Simulation summary

Q: What does PBEsol ΔSCF on r2SCAN geometries give for the Ga self-interstitial in Ga1 In1 O4 Zn1 [P2/m] (Ga and Zn ordered in rows, charge +1, on the In site with 6 O at 2.15 to 2.21 Å, atom: Ga with 4 O at 1.91 to 1.99 Å and 1 In at 2.39 Å, part of the defect) (remark: such values missed their lab check, which had only other elements; metastable, as the same atoms form a lower defect)?
A: The Ga 2p XPS chemical shift relative to the defect-free host is 0.02 eV.

Task: estimate the r2SCAN ΔSCF result for a Ga atom (with a share of the trapped electrons; neighbours O at 1.86, 1.91 and 1.92 Å; nearest metal Ga at 2.40 Å; 3.16 Å from the defect) at interstitial H (charge -1; as a hydroxyl; nearest metals Zn at 2.5 Å, Ga at 2.5 Å, Ga at 2.6 Å, Ga at 2.8 Å and Ga at 3.2 Å) in a-InGaZnO (In:Ga:Zn = 2:3:1) (remark: not checked against measurements; a learned potential made the glass; metals trap two of the electrons, and in HSE06 such forms are almost never as stable as charge +1; without the cell's charged background, about 0.2 eV higher per unit of positive charge).
Answer: XPS chemical shift ΔEb of the Ga 2p level relative to its mean in the defect-free film -0.82 eV

Q: What does r2SCAN ΔSCF give for a Ga atom (with a share of the trapped electrons; neighbours O at 1.96, 1.98, 2.01 and 2.16 Å; nearest metal Ga at 2.49 Å; 2.76 Å from the defect) at interstitial H (charge -1; as a hydroxyl; nearest metals Ga at 2.6 Å, Ga at 2.6 Å, Ga at 2.8 Å, Ga at 2.8 Å and Ga at 2.9 Å) in Ga2O3 with an amorphous structure (remark: not checked against measurements; a learned potential made the glass; metals trap two of the electrons, and in HSE06 such forms are almost never as stable as charge +1; without the cell's charged background, about 0.2 eV higher per unit of positive charge)?
A: The XPS chemical shift ΔEb of the Ga 2p level relative to its mean in the defect-free film is -0.41 eV.

Q: What does r2SCAN ΔSCF give for interstitial H in zinc-blende GaP [F-43m] (charge -1, atom: Ga with 1 H at 1.73 Å and 4 P at 2.35 to 2.68 Å, 1.7 Å from the defect) (remark: such values missed their lab check, which had only other elements)?
A: The Ga 2p XPS chemical shift relative to the defect-free host is -0.80 eV, the initial-state component of the gallium 2p XPS chemical shift, referenced to the defect-free host is -0.79 eV and the screening contribution to the Ga 2p binding-energy shift with respect to the pristine crystal is -0.01 eV.

Task: estimate the HSE06 ΔSCF on r2SCAN geometries result for a Ga atom (with a share of the trapped electrons; neighbours O at 1.89, 1.91, 2.04 and 2.10 Å; nearest metal Ga at 2.45 Å; 2.42 Å from the defect) at interstitial H (charge -1; as a hydroxyl; nearest metals Ga at 2.4 Å, Zn at 2.7 Å, Ga at 2.9 Å, In at 3.1 Å and In at 3.2 Å) in a-InGaZnO (In:Ga:Zn = 1:3:2) (remark: not checked against measurements; a learned potential made the glass; metals trap two of the electrons, and in HSE06 such forms are almost never as stable as charge +1; includes a lasting rearrangement of the glass; without the cell's charged background, about 0.2 eV higher per unit of positive charge).
Answer: XPS chemical shift ΔEb of the Ga 2p level relative to its mean in the defect-free film -0.39 eV

Task: estimate the HSE06 ΔSCF on r2SCAN geometries result for antisite Ga on the As sublattice in zinc-blende GaAs [F-43m] (charge -2, atom: Ga with 4 Ga at 2.36 Å, part of the defect) (remark: such values missed their lab check, which had only other elements; one k-point can split like atoms by about 0.3 eV).
Answer: Ga 2p XPS chemical shift relative to the defect-free host -2.34 eV

Q: What does r2SCAN ΔSCF on HSE06 geometries give for a Ga atom (bonded to 4 O at 1.83 to 1.95 Å; 2.5 Å from the defect's centre; 5.1 Å into the amorphous InGa3Zn2O8 from the interface) at an O vacancy (charge 0; 4.1 Å into the amorphous InGa3Zn2O8 from the interface) in a stack of amorphous HfO2 on an amorphous InGa3Zn2O8 substrate (remark: atoms' shifts narrowly missed their lab check; one small model of the interface; includes a wider rearrangement of the stack)?
A: The Ga 2p chemical shift relative to the same atom in the absence of the defect is 0.14 eV.

Q: What does r2SCAN ΔSCF on HSE06 geometries give for a Ga atom (bonded to 1 H at 1.83 Å and 4 N at 1.98 to 2.03 Å; bonded to the added H; 6.1 Å into the Al0.25Ga0.75N from the interface at the N face (000-1) of GaN) at interstitial H (charge -1; 5.4 Å into the Al0.25Ga0.75N from the interface at the N face (000-1) of GaN) in a stack of pseudomorphic Al0.25Ga0.75N on GaN(0001) (remark: atoms' shifts narrowly missed their lab check; one small model of the interface; the alloy is an ordered stand-in; includes this model's interface dipole)?
A: The shift in the gallium 2p core-electron binding energy from its mean inside the pristine GaN is -0.62 eV.

Task: estimate the HSE06 ΔSCF on r2SCAN geometries result for substitutional Sb next to substitutional Ga in Si-I (charge 0, atom: Ga with 3 Si at 2.36 Å and 1 Sb at 2.60 Å, part of the defect) (remark: such values missed their lab check, which had only other elements; one k-point can split like atoms by about 0.3 eV).
Answer: Ga 2p binding energy minus that of gallium substituting for silicon in charge state -1 0.64 eV

Task: estimate the r2SCAN ΔSCF result for a Ga atom (with a share of the trapped electrons; neighbours O at 1.86, 1.88 and 1.89 Å; nearest metal In at 2.74 Å; 1.31 Å from the defect) at an O vacancy holding one H (charge -1; as H on metal; the missing O was bonded to 3 In and 1 Ga; nearest metals Ga at 1.3 Å, In at 1.7 Å, In at 2.6 Å, In at 2.6 Å and In at 3.7 Å) in amorphous In-Ga oxide (In:Ga = 3:1) (remark: not checked against measurements; a learned potential made the glass; metals trap two of the electrons, and in HSE06 such forms are almost never as stable as charge +1; without the cell's charged background, about 0.2 eV higher per unit of positive charge).
Answer: XPS chemical shift ΔEb of the Ga 2p level relative to its mean in the defect-free film -0.11 eV

Q: What does LAK ΔSCF on r2SCAN geometries give for a Ga atom (neighbours O at 1.82, 1.85 and 1.92 Å; H at 1.61 Å; nearest metal Zn at 2.79 Å; 1.61 Å from the defect) at an O vacancy holding one H (charge +1; as H on metal; the missing O was bonded to 1 Ga and 2 Zn; nearest metals Ga at 1.9 Å, Zn at 2.0 Å, Zn at 2.8 Å, Zn at 3.0 Å and Zn at 3.3 Å) in a-InGaZnO (In:Ga:Zn = 2:1:1) (remark: not checked against measurements; a learned potential made the glass; without the cell's charged background, about 0.2 eV higher per unit of positive charge)?
A: The XPS chemical shift ΔEb of the Ga 2p level relative to its mean in the defect-free film is 0.59 eV.

Q: What does LAK ΔSCF on r2SCAN geometries give for the nearest metal to an H on metal at an O vacancy holding two H (charge 0) in a-InGaZnO (In:Ga:Zn = 1:4:1) (remark: not checked against measurements; a learned potential made the glass)?
A: The average Ga 2p binding energy shift for 4 sites occupied by Ga, with respect to the Ga average in the defect-free film is -0.19 eV, the ΔEB(Ga 2p) relative to the Ga average in the defect-free film (minimum of 4 Ga sites) is -0.52 eV, the ΔBE(Ga 2p) relative to the Ga mean in the defect-free film (max of 4 Ga sites) is -0.02 eV and the intersite spread in the chemical shift of the Ga 2p photoelectron binding energy (1σ, restricted to the 4 sites where that atom is Ga) is 0.22 eV.

Q: What does r2SCAN ΔSCF give for an O-site vacancy next to a Ga-on-Zr substitution in baddeleyite (ZrO2) (charge +1, on the O site with 3 Zr at 2.05 to 2.16 Å, atom: Ga with 5 O at 1.92 to 2.27 Å, part of the defect) (remark: such values missed their lab check, which had only other elements)?
A: The Ga 2p binding energy minus that of gallium substituting for zirconium in charge state -1 is 0.51 eV, the initial-state contribution to the Ga 2p core-level shift relative to substitutional Ga on the Zr site in charge state -1 is 0.51 eV and the final-state component of the Ga 2p CLS (vs. Ga_Zr with q = -1) is 0.00 eV.

Task: estimate the HSE06 ΔSCF on r2SCAN geometries result for a Ga atom (with a share of the trapped electrons; neighbours O at 1.83, 1.89 and 1.91 Å; nearest metal In at 2.92 Å; 1.68 Å from the defect) at an O vacancy (charge 0; the missing O was bonded to 1 In and 2 Ga; nearest metals In at 1.6 Å, Ga at 1.7 Å, Ga at 2.9 Å, In at 3.1 Å and Zn at 3.4 Å) in amorphous In-Ga-Zn oxide (In:Ga:Zn = 1:2:1) (remark: not checked against measurements; a learned potential made the glass; includes a lasting rearrangement of the glass).
Answer: XPS chemical shift ΔEb of the Ga 2p level relative to its mean in the defect-free film -0.50 eV

Q: What does LAK ΔSCF on r2SCAN geometries give for a Ga atom (neighbours O at 1.87, 1.90, 1.91 and 2.18 Å; H at 1.63 Å; nearest metal Zn at 2.98 Å; 1.63 Å from the defect) at an O vacancy holding one H (charge -1; as H on metal; the missing O was bonded to 3 In and 1 Ga; nearest metals Ga at 1.7 Å, In at 2.4 Å, In at 2.6 Å, In at 2.9 Å and In at 3.4 Å) in amorphous In-Ga-Zn oxide (In:Ga:Zn = 3:1:1) (remark: not checked against measurements; a learned potential made the glass; it may ionize in a larger cell; metals trap two of the electrons, and in HSE06 such forms are almost never as stable as charge +1; includes a lasting rearrangement of the glass; without the cell's charged background, about 0.2 eV higher per unit of positive charge)?
A: The XPS chemical shift ΔEb of the Ga 2p level relative to its mean in the defect-free film is -0.13 eV.

Q: What does HSE06 ΔSCF on r2SCAN geometries give for the H interstitial in hexagonal GaN (charge -1, atom: Ga with 1 H at 1.82 Å and 4 N at 1.97 to 2.03 Å, 1.8 Å from the defect) (remark: such values missed their lab check, which had only other elements)?
A: The Ga 2p XPS chemical shift relative to the defect-free host is -0.73 eV.

Task: estimate the LAK ΔSCF on r2SCAN geometries result for the nearest metal to an H on metal at interstitial H (charge -1) in a-InGaZnO (In:Ga:Zn = 1:1:2) (remark: not checked against measurements; a learned potential made the glass; without the cell's charged background, about 0.2 eV higher per unit of positive charge; some sites include a lasting rearrangement of the glass; most sites probably have a lower form).
Answer: average Ga 2p binding energy shift for 5 sites occupied by Ga, with respect to the Ga average in the defect-free film -0.12 eV, ΔEB(Ga 2p) relative to the Ga average in the defect-free film (minimum of 5 Ga sites) -0.36 eV, ΔBE(Ga 2p) relative to the Ga mean in the defect-free film (max of 5 Ga sites) 0.18 eV, average Zn 2p binding energy shift for 14 sites occupied by Zn, with respect to the Zn average in the defect-free film 0.04 eV, ΔEB(Zn 2p) relative to the Zn average in the defect-free film (minimum of 14 Zn sites) -0.19 eV and ΔBE(Zn 2p) relative to the Zn mean in the defect-free film (max of 14 Zn sites) 0.73 eV

Q: What does HSE06 ΔSCF on r2SCAN geometries give for the nearest metal to an H on metal at an O vacancy holding two H (charge 0) in amorphous InGaO_x (In/Ga = 1/5) (remark: not checked against measurements; a learned potential made the glass)?
A: The average Ga 2p binding energy shift for 4 sites occupied by Ga, with respect to the Ga average in the defect-free film is -0.50 eV, the ΔEB(Ga 2p) relative to the Ga average in the defect-free film (minimum of 4 Ga sites) is -0.68 eV, the ΔBE(Ga 2p) relative to the Ga mean in the defect-free film (max of 4 Ga sites) is -0.35 eV and the intersite spread in the chemical shift of the Ga 2p photoelectron binding energy (1σ, restricted to the 4 sites where that atom is Ga) is 0.13 eV.

Q: What does r2SCAN ΔSCF give for a Ga atom (with a share of the trapped electrons; neighbours O at 1.86, 1.89 and 1.97 Å; nearest metal Ga at 2.58 Å; 1.31 Å from the defect) at an O vacancy (charge 0; the missing O was bonded to 2 Ga and 1 Zn; nearest metals Ga at 1.3 Å, Ga at 1.3 Å, Zn at 3.0 Å, Zn at 3.0 Å and Zn at 3.5 Å) in a-InGaZnO (In:Ga:Zn = 1:3:6) (remark: not checked against measurements; a learned potential made the glass; includes a lasting rearrangement of the glass)?
A: The XPS chemical shift ΔEb of the Ga 2p level relative to its mean in the defect-free film is -0.49 eV.

Q: What does HSE06 ΔSCF on r2SCAN geometries give for a Ga atom (neighbours O at 1.85, 1.86 and 1.93 Å; H at 1.54 Å; nearest metal Zn at 3.15 Å; 1.54 Å from the defect) at an O vacancy holding one H (charge +1; as H on metal; the missing O was bonded to 2 Ga and 2 Zn; nearest metals Ga at 1.7 Å, Zn at 2.5 Å, Zn at 2.7 Å, Zn at 3.4 Å and Ga at 3.6 Å) in amorphous GaZnO_x (Ga/Zn = 1/2) (remark: not checked against measurements; a learned potential made the glass; includes a lasting rearrangement of the glass; without the cell's charged background, about 0.2 eV higher per unit of positive charge)?
A: The XPS chemical shift ΔEb of the Ga 2p level relative to its mean in the defect-free film is 0.17 eV.

Task: estimate the r2SCAN ΔSCF result for a Ga atom (neighbours O at 1.79, 1.82 and 1.87 Å; H at 1.77 Å; nearest metal In at 3.18 Å; 1.77 Å from the defect) at an O vacancy holding two H (charge +2; as one H on metal and a hydroxyl; the missing O was bonded to 2 Ga and 1 Zn; nearest metals Ga at 1.8 Å, Zn at 1.9 Å, Ga at 2.0 Å, Ga at 3.2 Å and Ga at 3.4 Å) in amorphous In-Ga-Zn oxide (In:Ga:Zn = 1:1:4) (remark: not checked against measurements; a learned potential made the glass; without the cell's charged background, about 0.2 eV higher per unit of positive charge).
Answer: XPS chemical shift ΔEb of the Ga 2p level relative to its mean in the defect-free film 0.41 eV

Q: What does LAK ΔSCF on r2SCAN geometries give for a Ga atom (with a share of the trapped electrons; neighbours O at 1.94, 1.94 and 2.23 Å; H at 1.76 Å; nearest metal Ga at 2.50 Å; 1.74 Å from the defect) at an O vacancy holding one H (charge -1; as H on metal; the missing O was bonded to 2 Ga and 2 Zn; nearest metals Ga at 1.1 Å, Ga at 1.7 Å, Zn at 2.5 Å, Ga at 3.2 Å and Zn at 3.4 Å) in amorphous GaZnO_x (Ga/Zn = 2/1) (remark: not checked against measurements; a learned potential made the glass; metals trap two of the electrons, and in HSE06 such forms are almost never as stable as charge +1; includes a lasting rearrangement of the glass; without the cell's charged background, about 0.2 eV higher per unit of positive charge)?
A: The XPS chemical shift ΔEb of the Ga 2p level relative to its mean in the defect-free film is -0.43 eV.

Task: estimate the HSE06 ΔSCF result for a Ga atom (bonded to 3 N at 1.93 to 1.95 Å; 1.9 Å from the defect's centre; 5.9 Å into the GaN from the interface at the Ga face (0001) of GaN) at an N vacancy (charge +1; 5.9 Å into the GaN from the interface at the N face (000-1) of GaN) in a stack of GaN with SiO2 films on its polar faces (remark: atoms' shifts narrowly missed their lab check; one small model of the interface).
Answer: shift in the gallium 2p core-electron binding energy from its mean inside the pristine GaN 0.64 eV

Q: What does HSE06 ΔSCF on r2SCAN geometries give for the nearest metal to an H on metal at an O vacancy holding one H (charge +1) in amorphous GaZnO_x (Ga/Zn = 5/1) (remark: not checked against measurements; a learned potential made the glass; without the cell's charged background, about 0.2 eV higher per unit of positive charge; some sites include a lasting rearrangement of the glass)?
A: The average Ga 2p binding energy shift for 6 sites occupied by Ga, with respect to the Ga average in the defect-free film is 0.09 eV, the ΔEB(Ga 2p) relative to the Ga average in the defect-free film (minimum of 6 Ga sites) is -0.17 eV and the ΔBE(Ga 2p) relative to the Ga mean in the defect-free film (max of 6 Ga sites) is 0.29 eV.